First-principles data

RhBr3, Te substituting for Br in a sheet, 1 in 24 / r²SCAN+D3(BJ)-ATM (remark: doubtful) / valence band maximum below the vacuum level 6.35 eV
Al1 Cu1 Te2 in #6, freestanding sheet, 2 ML / rVV10 / valence band maximum below the vacuum level 4.61 eV
Cd1 N2 Si1 in #122, (110) surface, slab thickness = 16.9 Å / PBEsol / valence band maximum below the vacuum level 5.71 eV
Al2 Ga1 Te3 in #12, freestanding sheet, 2 ML / r²SCAN+rVV10 / valence band maximum below the vacuum level 5.18 eV
In1 Si1 Te3, neutral V$_{Te}$ in a sheet, periodic cell with 30 atoms / HSEsol (remark: doubtful: the step to a band edge, which was taken from another method's bands, may not hold here) / valence band maximum below the vacuum level 5.64 eV
Ni1 P1 Se3 in #148, freestanding sheet, 2 ML / HSE06+D3 (remark: not the ground state) / valence band maximum below the vacuum level 5.79 eV
S4 Sc1 Tl5 in #12, freestanding sheet, 1 layer thick / TASK / valence band maximum below the vacuum level 4.32 eV
Ag1 Ga1 Te2 in #14, (010) surface, slab thickness = 8.2 Å / BEEF-vdW / valence band maximum below the vacuum level 5.41 eV
Br2 Cl4 Rb2 Zr1 in #12, (010) surface, slab thickness = 7.2 Å / HSE06 / valence band maximum below the vacuum level 7.82 eV
Mo1 S1 Se3 W1 in #11, freestanding sheet, 4 ML / HISS / valence band maximum below the vacuum level 5.42 eV
FrSnTe3 in P-1, (001) surface, 7.1 Å film / HSE06 / valence band maximum below the vacuum level 3.85 eV
Co2Se3 in R-3c, (0001) surface, 10.3 Å film / HSE06 / valence band maximum below the vacuum level 4.83 eV
Ca1 O3 Sn1, (110)-cut slab, thickness t ≈ 12 Å (ordered-cell indices), Pb substitution at the outermost Ca sites / r²SCAN / valence band maximum below the vacuum level 6.02 eV
Cl3 Rb1 Sn1 in #11, (100) surface, slab thickness = 5.5 Å / PBEsol+D3 / valence band maximum below the vacuum level 6.36 eV
Br6 Cr1 Cs2 K1 in #225, (110) surface, slab thickness = 15.7 Å / HSE06 / valence band maximum below the vacuum level 6.58 eV
Mn2 Ni1 O8 in #147, freestanding sheet, 3 ML / LDA / valence band maximum below the vacuum level 7.68 eV
Ag1 Cs2 F6 Sc1 in #225, (110) surface, slab thickness = 9.5 Å / HSE06 / valence band maximum below the vacuum level 7.40 eV
Cd1 O2 Zn1 in #33, (100) surface, slab thickness = 8.8 Å / HSE06 / valence band maximum below the vacuum level 6.26 eV
Al1 Ga1 In1 P3 in #36, (110) surface, slab thickness = 7.7 Å / HISS / valence band maximum below the vacuum level 6.27 eV
Zn3SSe2 in I-4m2, (100) surface, 5.9 Å film / HISS+SOC / valence band maximum below the vacuum level 6.64 eV
Mo2 Se1 Te3 in #8, freestanding sheet, 3 ML / rVV10 (remark: doubtful) / valence band maximum below the vacuum level 5.22 eV
Ca2 O8 Zr3 in #12, (100) surface, slab thickness = 5.2 Å / r²SCAN / valence band maximum below the vacuum level 4.49 eV
NaAlSe2 in C2/m, (001) surface, 5.6 Å film / r²SCAN / valence band maximum below the vacuum level 6.40 eV
Ba1 Cd1 O1 S1, (11-20)-cut slab, thickness t ≈ 8 Å (ordered-cell indices), Ca substitution at the outermost Ba sites / r²SCAN / valence band maximum below the vacuum level 5.60 eV